Simulation summary

Crystal; Symmetry; System; Functional; Remark; Result
Co(0001) with 4.8 Br/nm² on the terrace; -; etch step *CoBr + *Br → CoBr2(g) (the Co is an adatom, and takes Br from the terrace), 0.84 nm^2 surface supercell; rev-vdW-DF2//r2SCAN+rVV10; not checked against measurements; activation barrier 0.04 eV
aqueous [Al(H2PO2)(H2O)5]²⁺ ion; -; "octahedral, singlet, ligand bound by 1 O; ligand, in any protonation state: hypophosphite"; B3LYP-D4/C-PCM with 12 explicit outer waters; -; "mean bond length from Al to the ligand's O 1.876 Å; mean bond length from Al to water 1.913 Å; number of hydrogen bonds donated to the outer waters 9; number of hydrogen bonds accepted from the outer waters 2"
cyclo[CH2CHCHCHCHCH]* decomposition to C6H6* and adsorbed atomic hydrogen on the (111) surface of copper; -; -; r2SCAN+rVV10//rev-vdW-DF2; not checked against measurements; reaction energy (each species adsorbed separately) -0.45 eV
Si(100)-(2×1), with one H on each dimer atom; -; "etch step (*Ge)(*Si)(*SiH)SiH + H2O2(g) → (*Ge)(*Si)SiH(OH) + *SiH(OH) (H2O2 breaking the Si-Si dimer bond; Ge in place of one of the site's Si neighbours), 1.18 nm² cell"; RPBE//r2SCAN+rVV10; not checked against measurements; "adsorption energy before reaction (negative if bound) 0.10 eV; reaction energy (from the separated reactants to the product) -4.34 eV"
clean AlN(11-20) surface; -; neutral C atom on N's site, slab area 1.07 nm² per cell; HSE06-D3(BJ)//r2SCAN+rVV10; its k-points omit Γ, so the gap may be too wide; "calculated gap of the thin slab with its surface states (with C in the third atomic layer) 1.77 eV; highest occupied level of the slab (with C in the third atomic layer, relative to vacuum) -6.19 eV; lowest unoccupied level of the slab (with C in the third atomic layer, relative to vacuum) -4.42 eV; calculated gap of the thin slab with its surface states (with C in the fourth atomic layer) 1.78 eV; highest occupied level of the slab (with C in the fourth atomic layer, relative to vacuum) -6.37 eV; lowest unoccupied level of the slab (with C in the fourth atomic layer, relative to vacuum) -4.59 eV"
La10O3Si8; P6/mmm; r2SCAN-relaxed structure; r2SCAN + Boltzmann transport with a constant relaxation time; this method missed its lab check on Hall coefficients for a constant mean free path; "ordinary weak-field Hall coefficient at 295 K (negative if electron-like) (field along a) -0.248 ×10⁻¹⁰ m³/C; ordinary weak-field Hall coefficient at 295 K (negative if electron-like) (field along c) -7.37 ×10⁻¹⁰ m³/C; ordinary weak-field Hall coefficient at 295 K (negative if electron-like) (averaged over directions) -2.62 ×10⁻¹⁰ m³/C"
O interstitial in an amorphous In-Zn mixed oxide (In:Zn = 1:2 by moles of metal); -; at a site where it rests at charge 0 as a peroxide ion, with O bonded to Zn at 2.00 Å, Zn at 2.07 Å, In at 2.24 Å, and O bonded to In at 2.19 Å, In at 2.51 Å, Fermi level at the conduction band minimum, against ½O2; DD-PBE0; "a learned potential made the glass; not checked against measurements, and a related check on crystals missed; a single hole may be bound too weakly; one site in one model; a lower form of another sort isn't counted"; formation energy (charge -1) 0.29 eV
monoclinic HfO2; P21/c; interstitial Cu, charge state +2, total spin 1/2, approximate point group Ci (-1); PBEsol on HSE06 geometries; -; "net spin on all the Cu atoms 0.51 electrons; net spin on all the Hf atoms 0.00 electrons; net spin on all the O atoms 0.49 electrons"
dried a-SiO2 with strained, exposed Si atoms and 1.4 free OH groups per nm²; -; "surface O atom (bonded to 2 Si, and to Ru of the adsorbate; 1.8 Å below the adsorbate-free surface's top heavy atom) beside intact adsorbed RuO4, coverage = 0.69/nm2"; r2SCAN on r2SCAN+rVV10 geometries; "one small patch, and a learned potential made the glass; the surface is metastable, as it has a lower form"; "Bader charge of O (ground state) -1.48 e; Bader charge of O (with the core hole, counting its charge) -0.90 e"
4H-CSi; P63mc; Cu incorporated on the Si sublattice, most stable geometry for each charge state; r2SCAN meta-GGA; not checked against measurements; "transition level above valence band (0/-1) 0.97 eV; pressure coefficient of the transition level's height above the valence band (0/-1) 3 meV/GPa; pressure coefficient of the transition level's depth below the conduction band (0/-1) 0 meV/GPa"
am-InGaZnO4; -; "O atom (bonded to 2 In and 1 Zn; 3.02 Å from the defect) at an O vacancy holding one H (charge -1; as H on metal; the missing O was bonded to 2 In and 2 Zn; nearest metals In at 2.0 Å, Zn at 2.0 Å, In at 2.5 Å, Zn at 2.8 Å and Ga at 3.6 Å)"; r2SCAN meta-GGA; "not checked against measurements; a learned potential made the glass; it may ionize in a larger cell; metals trap two of the electrons, and in HSE06 such forms are almost never as stable as charge +1; without the cell's charged background, about 0.2 eV higher per unit of positive charge; with the core hole its sign may differ"; "initial-state O 1s binding-energy shift (relative to its element's mean in the defect-free film) -0.39 eV; initial-state O 1s binding-energy shift (relative to the same atom without the defect) 0.11 eV"
bare AlN(10-10) surface; -; "C atom (in C5H7O2; bonded to 3 H and C; C-C 1.53 Å) of reacted acetylacetone (enol) (split into C5H7O2 (on Al and N) and H (on N)), coverage = 1.08/nm2"; r2SCAN ΔSCF on r2SCAN+rVV10 geometries; "its lab check passed, but had no case like this; other products may be lower"; core-level C 1s binding energy (from the vacuum level of the adsorbate-free surface, calibrated to one measured line) 288.68 eV
wurtzite AlN with Dy on 4.17% of the cation sites; -; stress-free, one quasi-random Al46Dy2N48 cell; HSE06 hybrid DFT; not checked against measurements; "lattice constant a 3.134 Å; lattice constant c 5.001 Å"
β-Si3N4(0001) with 6.0 NH2 and 6.0 NH per nm²; -; "surface N atom (bonded to H and Si, and to Hf of the adsorbate; accepting an H bond from N; 0.1 Å above the adsorbate-free surface's top heavy atom) beside the adsorbed product of the step N-H* + Hf(NEtMe)4 → N-Hf(NEtMe)3* + HNEtMe, coverage 0.67 per nm²"; PBEsol ΔSCF on r2SCAN+rVV10 geometries; "its lab check passed, but had no case like this; the product may have lower forms"; "core-level N 1s binding energy (from the vacuum level of the adsorbate-free surface, calibrated to one measured line) 400.41 eV; core-level N 1s binding-energy shift (relative to the substrate's own line) -0.14 eV"
model native oxide of Mo: a-MoO3, 4.1 OH nm⁻²; -; "reaction O-H* + Hf(NMe2)4 → O-Hf(NMe2)3* + HNMe2 (Hf(NMe2)4 = tetrakis(dimethylamido)hafnium) at a full inhibitor layer of (dimethylamino)trimethylsilane (bound by SiMe3(NMe2) + H* → SiC3H9* + C2H7N; 2.7 per nm²), less one molecule per cell,, 1.46 nm² slab cell, gas phase at 10 Pa"; transition-state theory on HSE06-D3(BJ)//r2SCAN+rVV10; "not checked against measurements; from a constrained structure, not a true saddle; its electronic state is in doubt; one patch of a glass that a learned potential made; the true top may be higher; with estimated vibrations"; "log10 of the net rate per site in s⁻¹, ignoring competing reactions (150 °C) 3.5; log10 of the net rate per site in s⁻¹, ignoring competing reactions (250 °C) 2.2; log10 of the net rate per site in s⁻¹, ignoring competing reactions (350 °C) 1.3"
amorphous Al2O3 with 7.2 OH/nm²; -; "Mo(CO)6 adsorbed on a full inhibitor layer of acetic acid (bound by AcOH + OH* → C2H3O2* + H2O; 5.4 per nm²), less one molecule per cell,, simulation cell cross-section 1.11 nm²"; optB88-vdW//r2SCAN+rVV10; "not checked against measurements; one patch of a glass that a learned potential made; the reference layer relaxed to a lower form; the slab has a lower form"; molecular adsorption energy (negative if bound) -0.88 eV